At the HSE06 ΔSCF on r2SCAN+rVV10 geometries level, a Cl atom (bonded to N of the surface) of reacted ClF3 (split into Cl (on N) and 3 × F (on Si)) on bare β-Si3N4(0001) (coverage 0.67 per nm²) (remark: its lab check passed, but had no case like this; the surface is metastable, as it has a lower form; other products may be lower; less sure, as electrons probably drifted into a level that the hole pulls down) shows a binding energy E_b of the chlorine 2p3/2 level with respect to the vacuum level of the surface without adsorbates (calibrated to one measured line) of 206.37 eV.

According to PBEsol ΔSCF on r2SCAN+rVV10 geometries, a Cl atom (bonded to Al) of intact adsorbed AlCl3 on bare m-HfO2(001) surface (adsorbed at an areal density of 0.95/nm²) (remark: its lab check passed, but had no case like this; the surface is metastable, as it has a lower form; at best metastable, as a reacted form is lower) has a binding energy E_b of the chlorine 2p3/2 level with respect to the vacuum level of the surface without adsorbates (calibrated to one measured line) of 203.58 eV.

According to PBEsol ΔSCF on r2SCAN+rVV10 geometries, a Cl atom (bonded to Si of the surface; one of 2 alike) of reacted MoCl5 (split into Cl3Mo (on Si) and 2 × Cl (on Si)) on bare Si(100), with buckled dimers (p(2×2)) (coverage 0.85 per nm²) (remark: its lab check passed, but had no case like this; other products may be lower) has a binding energy E_b of the chlorine 2p3/2 level with respect to the vacuum level of the surface without adsorbates (calibrated to one measured line) of 203.96 eV.

According to PBEsol ΔSCF on r2SCAN+rVV10 geometries, a Cl atom (in Cl2Si; bonded to Si; accepting an H bond from O; one of 2 alike) of the adsorbed product of the step O-H* + O-SiCl3* → (O)2SiCl2* + HCl (earlier: SiCl4 binds at O-H and loses Cl as HCl) on α-cristobalite SiO2(101) slab with single (Q3) silanols at a coverage of 4.9 nm⁻² (adsorbed at an areal density of 0.61/nm²) (remark: its lab check passed, but had no case like this; the product may have lower forms) has a binding energy E_b of the chlorine 2p3/2 level with respect to the vacuum level of the surface without adsorbates (calibrated to one measured line) of 206.42 eV.

At the r2SCAN ΔSCF on r2SCAN+rVV10 geometries level, a Cl atom (bonded to 2 Zn of the surface) of reacted AlCl3 (split into AlCl2 (on F and O) and Cl (on Zn)) on fluorinated ZnO(10-10) surface of wurtzite, 11.9 F per nm² (adsorbed at an areal density of 0.75/nm²) (remark: its lab check passed, but had no case like this; the surface is metastable, as it has a lower form; other products may be lower) shows a binding energy E_b of the chlorine 2p3/2 level with respect to the vacuum level of the surface without adsorbates (calibrated to one measured line) of 205.59 eV.

According to PBEsol ΔSCF on HSE06 geometries, an added Cl atom (bonded to 1 Si at 2.03 Å; 5.5 Å into the amorphous SiO2 from the interface) at an O dangling bond (backed by one Si) with Cl in place of the O (charge 0; 5.5 Å into the amorphous SiO2 from the interface) in a stack of SiO2 on Si(001) (model 3) (remark: atoms' shifts narrowly missed their lab check; one small model of the interface) has a Cl 2p3/2 peak position in binding energy (zero at the Si VBM, one-point experimental calibration) of 199.94 eV.

At the PBEsol ΔSCF on r2SCAN+rVV10 geometries level, a Cl atom (bonded to Si and Co of the surface) of reacted GaCl3 (split into Cl2Ga (on Co and Si) and Cl (on Co and Si)) on clean Si-Co-Si trilayer-terminated CoSi2(111) (adsorbed at an areal density of 0.91/nm²) (remark: its lab check passed, but had no case like this; other products may be lower) shows a Cl 2p3/2 binding energy (referenced to the Fermi level, calibrated to one measured line) of 198.86 eV.

At the r2SCAN ΔSCF on r2SCAN+rVV10 geometries level, a Cl atom (bonded to Al of the surface; one of 2 alike) of reacted SiCl2 (split into Si (on O) and 2 × Cl (on Al)) on bare, unpassivated (0001) surface of the α polymorph of Al2O3 (adsorbed at an areal density of 0.73/nm²) (remark: its lab check passed, but had no case like this; other products may be lower) shows a binding energy E_b of the chlorine 2p3/2 level with respect to the vacuum level of the surface without adsorbates (calibrated to one measured line) of 202.94 eV.

At the r2SCAN ΔSCF on r2SCAN+rVV10 geometries level, a Cl atom (bonded to W) of intact adsorbed WOCl4 on adsorbate-free Rh(111) (adsorbed at an areal density of 1.01/nm²) (remark: its lab check passed, but had no case like this; partly dissociated, with a bond stretched by over 18%; at best metastable, as a reacted form is lower; a charge-transfer final state, so the main line may lie higher) shows a Cl 2p3/2 binding energy (referenced to the Fermi level, calibrated to one measured line) of 197.99 eV.

According to RPBE ΔSCF on r2SCAN+rVV10 geometries, a Cl atom (bonded to Ti of the surface) of the adsorbed product of the step BCl3 → BCl2* + Cl* on TiN(100) (clean surface) (adsorbed at an areal density of 0.86/nm²) (remark: its lab check passed, but had no case like this; the product may have lower forms) has a Cl 2p3/2 binding energy (referenced to the Fermi level, calibrated to one measured line) of 198.02 eV.

At the PBEsol ΔSCF on r2SCAN+rVV10 geometries level, a Cl atom (bonded to Ti of the surface; Cl-surface Ti 2.26 Å; one of 2 alike) of reacted GeCl4 (split into Ge (on Si) and 4 × Cl (on Ti)) on bare C54-phase TiSi2(001) (adsorbed at an areal density of 0.64/nm²) (remark: its lab check passed, but had no case like this; the thin slab distorts; the surface is metastable, as it has a lower form; other products may be lower) shows a Cl 2p3/2 binding energy (referenced to the Fermi level, calibrated to one measured line) of 198.01 eV.

According to RPBE ΔSCF on r2SCAN+rVV10 geometries, a Cl atom (in AlCl2; bonded to Al, and to Cu of the surface) of the adsorbed product of the step AlCl3 → AlCl2* + Cl* on adsorbate-free Cu(111) (adsorbed at an areal density of 1.14/nm²) (remark: its lab check passed, but had no case like this; the product may have lower forms) has a Cl 2p3/2 binding energy (referenced to the Fermi level, calibrated to one measured line) of 198.55 eV.

According to HSE06 ΔSCF on r2SCAN+rVV10 geometries, a Cl atom (bonded to Al, and to Ga of the surface; one of 2 alike) of intact adsorbed AlCl3 on GaN(10-10) (clean surface) (adsorbed at an areal density of 1.01/nm²) (remark: its lab check passed, but had no case like this; at best metastable, as a reacted form is lower) has a binding energy E_b of the chlorine 2p3/2 level with respect to the vacuum level of the surface without adsorbates (calibrated to one measured line) of 203.96 eV.

According to r2SCAN ΔSCF on r2SCAN+rVV10 geometries, a Cl atom (bonded to W, and to Ni of the surface; one of 2 alike) of intact adsorbed WCl5 on bare (010) surface of NiSi (space group Pnma, b < a and b < c) (adsorbed at an areal density of 0.89/nm²) (remark: its lab check passed, but had no case like this; the thin slab distorts; the surface is metastable, as it has a lower form; at best metastable, as a reacted form is lower) has a Cl 2p3/2 binding energy (referenced to the Fermi level, calibrated to one measured line) of 198.17 eV.

At the PBEsol ΔSCF on r2SCAN+rVV10 geometries level, a Cl atom (bonded to In of the surface) of reacted SiHCl3 (split into Cl2HSi (on P) and Cl (on In)) on InP(110) (clean surface) (adsorbed at an areal density of 0.68/nm²) (remark: its lab check passed, but had no case like this; other products may be lower) shows a binding energy E_b of the chlorine 2p3/2 level with respect to the vacuum level of the surface without adsorbates (calibrated to one measured line) of 202.64 eV.

According to PBEsol ΔSCF on r2SCAN+rVV10 geometries, a Cl atom (bonded to 3 Au of the surface) of the adsorbed product of the step TiCl4 → TiCl3* + Cl* on adsorbate-free Au(111) (adsorbed at an areal density of 0.86/nm²) (remark: its lab check passed, but had no case like this; the real surface's full reconstruction is left out; the product may have lower forms) has a Cl 2p3/2 binding energy (referenced to the Fermi level, calibrated to one measured line) of 197.54 eV.

At the PBEsol ΔSCF on r2SCAN+rVV10 geometries level, a Cl atom (bonded to Zn of the surface; accepting 2 H bonds from S) of reacted HCl (split into Cl (on Zn) and H (on S)) on zinc-blende ZnS(110), with one H2S for each top Zn, a third of them split into SH and H (coverage 0.82 per nm²) (remark: its lab check passed, but had no case like this; the surface is metastable, as it has a lower form; other products may be lower) shows a binding energy E_b of the chlorine 2p3/2 level with respect to the vacuum level of the surface without adsorbates (calibrated to one measured line) of 202.91 eV.

At the HSE06 ΔSCF on r2SCAN+rVV10 geometries level, a Cl atom (bonded to 2 In of the surface) of reacted BCl3 (split into BCl2 (on O) and Cl (on In)) on bare (111) slab of bixbyite-phase In2O3 (adsorbed at an areal density of 0.56/nm²) (remark: its lab check passed, but had no case like this; other products may be lower) shows a binding energy E_b of the chlorine 2p3/2 level with respect to the vacuum level of the surface without adsorbates (calibrated to one measured line) of 203.47 eV.

According to PBEsol ΔSCF on r2SCAN+rVV10 geometries, a Cl atom (in Cl3Si; bonded to Si, and to Mg of the surface; Cl-Si 2.07 Å, Cl-surface Mg 2.68 Å) of the adsorbed product of the step Si2Cl6 → SiCl3* + SiCl3* (SiCl3 = trichlorosilyl) on MgO(100) (clean surface) (adsorbed at an areal density of 0.71/nm²) (remark: its lab check passed, but had no case like this; the product may have lower forms) has a binding energy E_b of the chlorine 2p3/2 level with respect to the vacuum level of the surface without adsorbates (calibrated to one measured line) of 204.93 eV.

According to r2SCAN ΔSCF on r2SCAN+rVV10 geometries, a Cl atom (in Cl4Mo; bonded to Mo, and to Ir of the surface; one of 3 alike) of the adsorbed product of the step MoCl5 → MoCl4* + Cl* on adsorbate-free Ir(111) (adsorbed at an areal density of 0.98/nm²) (remark: its lab check passed, but had no case like this; the product may have lower forms) has a Cl 2p3/2 binding energy (referenced to the Fermi level, calibrated to one measured line) of 198.33 eV.

According to PBEsol ΔSCF on r2SCAN+rVV10 geometries, a Cl atom (bonded to 3 Co of the surface; one of 4 alike) of reacted SnCl4 (split into Sn (on Co) and 4 × Cl (on Co)) on bare Co(0001) (coverage 1.19 per nm²) (remark: its lab check passed, but had no case like this; other products may be lower) has a Cl 2p3/2 binding energy (referenced to the Fermi level, calibrated to one measured line) of 198.70 eV.

At the HSE06 ΔSCF on r2SCAN+rVV10 geometries level, a Cl atom (bonded to Si; accepting 2 H bonds from O; one of 2 alike) of intact adsorbed SiCl4 on AlN(0001) surface with 3/4 of the topmost Al atoms terminated by OH and the remaining 1/4 by H2O (adsorbed at an areal density of 1.00/nm²) (remark: its lab check passed, but had no case like this; the slab has an unscreened polarization field; the surface is metastable, as it has a lower form; partly dissociated, with a bond stretched by over 18%; the slab's own field lowers the top's lines by roughly 0.55 eV against the substrate's; a bond of the surface opens) shows a binding energy E_b of the chlorine 2p3/2 level with respect to the vacuum level of the surface without adsorbates (calibrated to one measured line) of 203.28 eV.

At the HSE06 ΔSCF on r2SCAN+rVV10 geometries level, a Cl atom (in Cl5Si2; bonded to Si; one of 5 alike) of the adsorbed product of the step Ge-H* + Si2Cl6 → Ge-Si(SiCl3)Cl2* + HCl (SiCl3 = trichlorosilyl) on Ge(100)-(2×1) with two H atoms per dimer, one at each end (adsorbed at an areal density of 0.78/nm²) (remark: its lab check passed, but had no case like this; the product may have lower forms) shows a binding energy E_b of the chlorine 2p3/2 level with respect to the vacuum level of the surface without adsorbates (calibrated to one measured line) of 204.90 eV.

At the RPBE ΔSCF on r2SCAN+rVV10 geometries level, a Cl atom (bonded to W, and to 2 Mo of the surface) of intact adsorbed WOCl4 on adsorbate-free Mo(110) (adsorbed at an areal density of 0.89/nm²) (remark: its lab check passed, but had no case like this; partly dissociated, with a bond stretched by over 18%; at best metastable, as a reacted form is lower) shows a Cl 2p3/2 binding energy (referenced to the Fermi level, calibrated to one measured line) of 199.14 eV.

At the RPBE ΔSCF on r2SCAN+rVV10 geometries level, a Cl atom (in Cl3Si; bonded to Si; Cl-Si 2.05 Å) of the adsorbed product of the step Si2Cl6 → SiCl3* + SiCl3* (SiCl3 = trichlorosilyl) on 0.25 ML O(hcp)/Ru(0001)-(2×2) (adsorbed at an areal density of 0.99/nm²) (remark: its lab check passed, but had no case like this; the product may have lower forms) shows a Cl 2p3/2 binding energy (referenced to the Fermi level, calibrated to one measured line) of 199.36 eV.

At the r2SCAN ΔSCF on r2SCAN+rVV10 geometries level, a Cl atom (bonded to 3 Y of the surface) of reacted SiMe3Cl (split into C3H9Si (on O) and Cl (on Y)) on hydroxylated bixbyite Y2O3(111), with 3.1 bridging OH per nm² (coverage 0.52 per nm²) (remark: its lab check passed, but had no case like this; other products may be lower) shows a binding energy E_b of the chlorine 2p3/2 level with respect to the vacuum level of the surface without adsorbates (calibrated to one measured line) of 202.28 eV.

According to HSE06 ΔSCF on r2SCAN+rVV10 geometries, a Cl atom (in BClHO; bonded to B; accepting an H bond from O) of the adsorbed product of the step O-BCl2* + H2O → O-BCl(OH)* + HCl (earlier: BCl3 binds at O-H and loses Cl as HCl) on amorphous InGaZnO4 with 6.9 OH per nm² (coverage 0.86 per nm²) (remark: its lab check passed, but had no case like this; one small patch, and a learned potential made the glass; the surface is metastable, as it has a lower form; the product may have lower forms) has a binding energy E_b of the chlorine 2p3/2 level with respect to the vacuum level of the surface without adsorbates (calibrated to one measured line) of 204.35 eV.

At the PBEsol ΔSCF on r2SCAN+rVV10 geometries level, a Cl atom (in Cl3Ti; bonded to Ti; accepting an H bond from O; one of 3 alike) of the adsorbed product of the step O-H* + TiCl4 → O-TiCl3* + HCl on amorphous Ta2O5 with 4.7 OH per nm² (coverage 0.79 per nm²) (remark: its lab check passed, but had no case like this; one small patch, and a learned potential made the glass; the surface is metastable, as it has a lower form; the product may have lower forms) shows a binding energy E_b of the chlorine 2p3/2 level with respect to the vacuum level of the surface without adsorbates (calibrated to one measured line) of 203.16 eV.

At the r2SCAN ΔSCF on r2SCAN+rVV10 geometries level, a Cl atom (in ClH2Si; bonded to Si) of reacted SiH2Cl2 (split into ClH2Si (on As) and Cl (on Ga)) on bare In0.5Ga0.5As(110) (coverage 0.69 per nm²) (remark: its lab check passed, but had no case like this; the alloy is an ordered stand-in; other products may be lower) shows a binding energy E_b of the chlorine 2p3/2 level with respect to the vacuum level of the surface without adsorbates (calibrated to one measured line) of 204.87 eV.

According to PBEsol ΔSCF on r2SCAN+rVV10 geometries, a Cl atom (bonded to Si, and to Si of the surface) of intact adsorbed SiMe3Cl on clean Si0.5Ge0.5(100)-p(2×2) with buckled dimers (adsorbed at an areal density of 0.82/nm²) (remark: its lab check passed, but had no case like this; one random arrangement of the alloy; at best metastable, as a reacted form is lower) has a binding energy E_b of the chlorine 2p3/2 level with respect to the vacuum level of the surface without adsorbates (calibrated to one measured line) of 205.09 eV.

According to PBEsol ΔSCF on r2SCAN+rVV10 geometries, a Cl atom (bonded to B, and to Zr of the surface; one of 2 alike) of intact adsorbed BCl3 on hydroxylated monoclinic ZrO2(-111), with 4.5 bridging OH per nm² (coverage 0.75 per nm²) (remark: its lab check passed, but had no case like this; a bond of the surface opens) has a binding energy E_b of the chlorine 2p3/2 level with respect to the vacuum level of the surface without adsorbates (calibrated to one measured line) of 204.47 eV.

According to r2SCAN ΔSCF on r2SCAN+rVV10 geometries, a Cl atom (bonded to 4 Ta of the surface) of reacted WCl5 (split into ClW (on Ta) and 4 × Cl (on Ta)) on adsorbate-free Ta(110) (adsorbed at an areal density of 0.81/nm²) (remark: its lab check passed, but had no case like this; other products may be lower) has a Cl 2p3/2 binding energy (referenced to the Fermi level, calibrated to one measured line) of 199.89 eV.